DFT results

Crystal, Space group, Case, Method, Remark, Result
bare bixbyite In2O3(111), -, surface O atom (bonded to 3 In; level with the surface's top heavy atom; one of 3 alike), PBEsol ΔSCF on r2SCAN+rVV10 geometries, -, vacuum-referenced O 1s core-level binding energy calibrated against one experimental peak 534.39 eV; O 1s core-level shift with respect to the substrate line -0.72 eV
diffusion of the Ru vacancy along the Σ9 (221)[1-10] symmetric tilt grain boundary in CsCl-type RuAl, -, -, RPBE, not checked against measurements, defect formation energy at the boundary minus that of the same defect in bulk RuAl -0.75 eV
"Pca2₁ Hf0.5Zr0.5O2 with 6.25% Sc on cation sites, compensated by vacancies on 1.56% of O sites", -, "Hf15Zr15Sc2O63 SQS (one configuration), (001) film strained biaxially by 0%, collective polarization reversal with role reversal of polar and spacer layers", HSE06 on r2SCAN+rVV10 geometries, not checked against measurements, polarisation switching barrier 50.8 meV per formula unit
aluminum nitride, -, "Mn substitutional on Al, neutral charge state, spin magnetic moment 4 μ_B", r2SCAN + T-matrix, not checked against measurements; leaves out scattering by the defect's spin or reorientation, phonon-scattering resonance frequency f_res 5.1 THz
bare Nb(110), -, "reaction SiMe3(NMe2) → SiMe3* + NMe2* (dissociative adsorption), 1.23 nm² cell", r2SCAN+rVV10, -, zero-point energy correction to the adsorption energy before reaction -0.02 eV; zero-point vibrational energy (ZPVE) correction to the reaction energy of the product relative to the separated reactants -0.07 eV
F_O defect in a-In-Ga-Zn-O with a cation ratio of In:Ga:Zn = 5:1:3, -, "where the host O had bonds of 1.88 Å to Ga and 2.16, 2.18 and 2.23 Å to In, Fermi level at the bottom of the conduction band, with respect to 1/2 F2 and 1/2 O2", HSE06 (relaxed in HSE06), a learned potential made the glass; not checked against measurements; one site in one model; includes a lasting rearrangement of the glass, formation energy in charge state -1 0.53 eV
gaseous SiMeCl, -, name: chloro(methyl)silicon, binary-encounter-Bethe (BEB) theory on Hartree-Fock orbitals with an ωB97M-V threshold, not checked against measurements, electron-impact total ionization cross section (TICS) at 10 eV 0.248 Å²; electron-impact total ionization cross section (TICS) at 12 eV 0.722 Å²; electron-impact total ionization cross section (TICS) at 15 eV 1.83 Å²; electron-impact total ionization cross section (TICS) at 20 eV 4.17 Å²; electron-impact total ionization cross section (TICS) at 30 eV 7.20 Å²; electron-impact total ionization cross section (TICS) at 50 eV 9.37 Å²
near-interface oxygen vacancy in a-HfO2/a-InGaZn4O7, -, at a depth of 0.9 Å in amorphous InGaZn4O7 from interface 2, HSE06, one site in one model; the glass itself may hold the carrier; a nearby site is lower; a lower state of another sort isn't counted; a lower structure may be missing; this method missed its lab check, "ε(+2/+1) − E_VBM, a-InGaZn4O7 1.51 eV"
gaseous OsF4, -, name: osmium tetrafluoride, ωB97X-D3(BJ), a ground state's spin is unsure, Hirshfeld charge q(Os) 0.85 e; partial charge per F atom (Hirshfeld) -0.21 e; unpaired spin population on osmium from Hirshfeld analysis 3.21; Hirshfeld spin population on each F atom 0.20
"Ge(001)-(2×1):H surface, apart from the reacting sites", -, "reaction Si3H8(g) → Si2H5* + SiH3* (dissociative adsorption) at the two atoms of one dimer (bare Ge and bare Ge), 2.56 nm² simulation cell", transition-state theory on HSE06-D3(BJ)//r2SCAN+rVV10, r2SCAN+rVV10 missed its lab check on barriers; one fragment hasn't reached its own site, "log10 of the reaction rate per free site in s⁻¹ from the gas at 1 Torr and 300 °C 3.7; log10 of the reaction rate per free site in s⁻¹ from the gas at 1 Torr and 400 °C 3.2; log10 of the reaction rate per free site in s⁻¹ from the gas at 1 Torr and 500 °C 2.8; log k (base 10, s⁻¹) referenced to the adsorbed state, T = 300 °C 9.5; log k (base 10, s⁻¹) referenced to the adsorbed state, T = 400 °C 9.8; log k (base 10, s⁻¹) referenced to the adsorbed state, T = 500 °C 10.0"
NbCl5 adsorbed on Cl-terminated Si(100)-(2×1) with one Cl per dimer atom, -, "undissociated, 0.85 molecules/nm²", r2SCAN+rVV10, -, deformation energy of the substrate 0.03 eV; molecular deformation energy on adsorption 0.10 eV; interaction energy of adsorbate and substrate frozen in their adsorbed geometries -0.53 eV; dispersion component of the adsorption energy from the nonlocal correlation functional -0.35 eV; adsorption-induced change in zero-point energy 0.01 eV; highest-frequency harmonic mode of the adsorbate 447 cm-1
pristine C54 TiSi2(001), -, "C atom (bonded to 3 H and Al, and to Ti of the surface; one of 2 alike) of intact adsorbed AlMe2(OiPr), areal coverage of 0.64 per square nanometer", RPBE ΔSCF on r2SCAN+rVV10 geometries, "its lab check passed, but had no case like this; the thin slab distorts; the surface is metastable, as it has a lower form; a bond of the surface opens", C 1s XPS peak position on a Fermi-referenced binding-energy scale calibrated with one measured line 284.07 eV
lithium ad-atom on a single freestanding sheet of 2H-phase MoSe2, -, -, rev-vdW-DF2, -, thermodynamically stable charge state with the Fermi level at mid-gap 1 e
GaN, P63mc, "wurtzite structure, in hydrostatic tension", PBEsol, -, hydrostatic tensile stress at a mean linear strain of 0.8% 4.27 GPa; hydrostatic tensile stress at a mean linear strain of 2% 9.83 GPa; hydrostatic tensile stress at a mean linear strain of 4% 17.1 GPa; hydrostatic tensile stress at a mean linear strain of 6% 22.3 GPa; hydrostatic tensile stress at a mean linear strain of 8% 25.8 GPa; hydrostatic tensile stress at a mean linear strain of 10% 28.2 GPa
HF-induced Si–H bond rupture in SiH3-H in aqueous media, -, "3 additional explicit water molecules, 1 M etchant, associative mechanism", PBE0-D3(BJ)/SMD//B3LYP-D4, "this method missed its lab check; in ωB97M-V/SMD it lies below a neighboring minimum, so is no barrier from that side", "Gibbs activation energy ΔG‡ of TS1 measured from the separate reactants (2 H transfers with formation of the Si-F bond, 25 °C) 79.7 kJ mol⁻¹; G(TS2) − G(separated reactants) for the Si–H bond-breaking and H-transfer step at 25 °C 68.9 kJ mol⁻¹"
gaseous In(OAc), -, name: (acetato)indium, ωB97M-V without VV10//ωB97X-D3(BJ), -, permanent dipole moment (PDM) 0.55 D
Ga1 Li2 Pt1, "F-43m, No. 216", "(111)-oriented single crystal, current in the (111) plane at 90° to [10-1], completely diffuse boundary scattering at the surfaces", r2SCAN + a Boltzmann size-effect model, not checked against measurements; its bulk resistivity comes from a calculation that missed its lab check, resistivity at 295 K for a film thickness of 5 nm 16.0 μΩ-cm; resistivity at 295 K for a film thickness of 10 nm 12.3 μΩ-cm; resistivity at 295 K for a film thickness of 20 nm 10.4 μΩ-cm
Ni1 Sc1, "Pm-3m, No. 221", DFT-r2SCAN optimised crystal structure, PBEsol, -, ballistic conductance per unit area across the (001) plane 0.928 ×10¹⁵ S/m²; ballistic conductance per unit area across the (110) plane 1.04 ×10¹⁵ S/m²; ballistic conductance per unit area across the (111) plane 1.09 ×10¹⁵ S/m²
CCHCHCC(C)O/Ir(211) adsorption system, -, -, RPBE//rev-vdW-DF2, the same calculation in rev-vdW-DF2 missed its lab check, "formation energy taking CH4(g), H2O(g) and H2(g) as reference states 8.69 eV"
amorphous InGaZnO4 quenched at 270 K/ps, -, "In atom (neighbours O at 2.15, 2.26, 2.30 and 2.31 Å; nearest metal Zn at 3.13 Å; 3.27 Å from the defect) with the most spin in its sphere at an O vacancy holding one H (charge 0; as H on metal; the missing O was bonded to 2 In and 1 Ga; nearest metals Ga at 1.7 Å, In at 2.3 Å, In at 3.3 Å, Ga at 3.5 Å and Zn at 3.7 Å)", LAK on r2SCAN geometries, a learned potential made the glass; this form is never the stable one in HSE06, atomic s spin population ρ_s in the PAW sphere 0.233 electrons; on-site p spin magnetisation within the PAW radius 0.085 electrons; d-orbital spin population in the atom's PAW sphere -0.006 electrons
"wurtzite AlN alloyed with Ca and V at 33.3% and 16.7% of the cation sites, respectively", -, "0 GPa, Al24Ca16V8N48 quasirandom supercell, single configuration", r2SCAN+rVV10, -, "effective coordination of Al atoms 3.6; d_mean(Al), bond length 1.897 angstrom; effective coordination of V atoms 3.7; d_mean(V), bond length 1.810 angstrom; effective coordination of Ca atoms 3.9; d_mean(Ca), bond length 2.298 angstrom"
Si2N2O/Si(001), -, N atom (bonded to 3 Si at 1.67 to 1.80 Å; 4.6 Å into the amorphous Si2N2O from the interface) in a stack, HSE06 ΔSCF, atoms' shifts narrowly missed their lab check; one small model of the interface, ΔBE(N 1s) vs. the amorphous Si2N2O interior mean 0.39 eV
single gas-phase pair of neutral H and As atoms, -, "lowest state found, referenced to the free atoms", scalar-relativistic LDA, not checked against measurements, V(r = 1.2 Å) -1.773 eV; V(r = 1.3 Å) -2.719 eV
one Pd atom on free-standing graphene with a 21.8° tilt boundary of pentagons and heptagons, -, -, r2SCAN+rVV10, this method missed its lab check, "binding energy at the global-minimum site with respect to the free atom, positive if bound 1.80 eV; energy at the top of the pass-through barrier, relative to the atom far from the sheet 4.96 eV; energy relative to bulk Pd at its deepest site 2.64 eV; energy of the penetration transition state referenced to bulk Pd 9.40 eV; ΔE at the most stable site, relative to an adatom on the defect-free sheet -0.28 eV; transition-state energy for passing through the sheet, relative to an adatom on the pristine sheet 6.48 eV"
one W atom on free-standing monolayer 1H-WS2 with two neighbouring empty S columns, -, -, RPBE on r2SCAN+rVV10 geometries, the same calculation in r2SCAN+rVV10 missed its lab check, "binding energy at the global-minimum site with respect to the free atom, positive if bound 4.92 eV; energy at the top of the pass-through barrier, relative to the atom far from the sheet -2.69 eV; ΔE at the most stable site, relative to an adatom on the defect-free sheet -4.11 eV; transition-state energy for passing through the sheet, relative to an adatom on the pristine sheet -1.87 eV"
O-deficient orthorhombic Pca2_1 HfO2 with uncompensated vacancies on 1.56% of the O sites, -, "(111) film under 0% biaxial epitaxial strain, Hf32O63 cell", PBEsol, not checked against measurements, unit-cell edge length a 5.225 angstrom; b-axis lattice constant 5.017 angstrom; c-axis lattice parameter 5.034 angstrom
Ti-doped polar orthorhombic ZrO2 (Pca2₁) with Ti on 6.25% of cation sites, -, "(001)-oriented film at 0% epitaxial strain, biaxial, one Zr30Ti2O64 special quasirandom structure, uniform switching through the t-phase", PBEsol, the same calculation in r2SCAN+rVV10 missed its lab check; real films switch at far lower fields, "intrinsic switching field from the maximum slope of the energy path, forward 8.1 MV/cm; intrinsic coercive field from max. dE/dP along the path, backward switching 10.7 MV/cm"
titanium mononitride, "Fm-3m, No. 225", "relaxed (110)[1-10] shear, constant hydrostatic P = 8 GPa, stress and strain measured from the pressurized state", r²SCAN, -, relative change in shear-plane spacing at 1.4% shear strain 0.0 %; relative change in shear-plane spacing at 3.5% shear strain 0.2 %; relative change in shear-plane spacing at 7% shear strain 0.7 %; relative change in shear-plane spacing at 10.5% shear strain 1.5 %
"wurtzite AlN alloyed with Zn and Zr at 8.33% and 8.33% of the cation sites, respectively", -, "(0001)-oriented film at -1% biaxial strain, single Al40Zn4Zr4N48 special quasirandom structure, monodomain", PBEsol, not checked against measurements, "piezoelectric tensor component e33 1.66 C/m²; piezoelectric tensor component e31 -0.76 C/m²; piezoelectric tensor component e15 -0.43 C/m²; e31,f -1.36 C/m²"
W(001)/Hf0.5Zr0.5O2 (orthorhombic)/W(001) + 6.0 O/nm², -, W atom (bonded to 2 O at 1.96 to 2.54 Å and 8 W at 2.68 to 3.30 Å; in the electrode's outer plane that the polarization points towards) in a stack, r2SCAN ΔSCF, "atoms' shifts narrowly missed their lab check; one small model of the interface; the stack has a lower, rebuilt form", Fermi-level-referenced W 4f7/2 binding energy (calibrated with one measured line) 31.27 eV; W 4f BE shift vs. the electrode-interior average 0.29 eV
the aqueous reaction HF + B(OH)2(OB(OH)2) → BF(OH)2 + B(OH)3, -, "undissociated molecules at 1 mol/L in pure water, no explicit solvent", DLPNO-CCSD(T)/CBS//B3LYP-D4 plus ωB97M-V/SMD solvation, "ωB97M-V favors borates' fluorination far too much, to judge by measurements; the continuum hydrates HF too weakly", reaction Gibbs energy Δ_rG at 25 °C -31.3 kJ mol⁻¹
silicon carbodiimide nitride, "Aea2, No. 41", Ti substitutional on Si, r²SCAN, this charge state isn't settled, "nearest-neighbour distance d_NN of Ti (neighbour: N), charge +1 1.88 angstrom; titanium displacement from the lattice site in the +1 charge state 0.13 angstrom; nearest-neighbour distance d_NN of Ti (neighbour: N), charge 0 1.89 angstrom; titanium displacement from the lattice site in the 0 charge state 0.14 angstrom; nearest-neighbour distance d_NN of Ti (neighbour: N), charge -1 1.96 angstrom; titanium displacement from the lattice site in the -1 charge state 0.26 angstrom"